PBE0 run on ureyite (NaCrSi2O6) finished: magnetic moment per atom = 0.30 Bohr magnetons per atom
r²SCAN run on CuSiO3·H2O in R-3 (remark: in its own antiferromagnetic order) finished: magnetic moment per atom = 0.00 Bohr magnetons per atom
PBE run on BaFe2Se3 in #62 (remark: in its own antiferromagnetic order) finished: magnetic moment per atom = 0.00 Bohr magnetons per atom
r2SCAN+D4 run on Gd5Si3 in P63/mcm finished: magnetic moment per atom = 4.75 Bohr magnetons per atom
HSE06+D3 run on Mn3Ta2O8 in #88 (remark: D3 may have made this false; in its own antiferromagnetic order) finished: magnetic moment per atom = 0.00 Bohr magnetons per atom
PBE0 run on cubic TiH2 finished: magnetic moment per atom = 0.10 Bohr magnetons per atom
r2SCAN+D3 run on α-CoI2 in P-3m1 (remark: D3 may have made this false; in its own antiferromagnetic order) finished: magnetic moment per atom = 0.00 Bohr magnetons per atom
r²SCAN run on Co3Al2Si3O12 in Ia-3d (remark: in its own antiferromagnetic order) finished: magnetic moment per atom = 0.00 Bohr magnetons per atom
RPBE run on A15 Nb3Sn finished: magnetic moment per atom = 0.00 Bohr magnetons per atom
r2SCAN+rVV10 run on D022 VAl3 in #139 finished: magnetic moment per atom = 0.00 Bohr magnetons per atom
r²SCAN run on ordered scheelite-type Bi3FeMo2O12 (remark: in its own antiferromagnetic order) finished: magnetic moment per atom = 0.00 Bohr magnetons per atom
revPBE+D3 run on MoOCl2 in C2/m finished: magnetic moment per atom = 0.00 Bohr magnetons per atom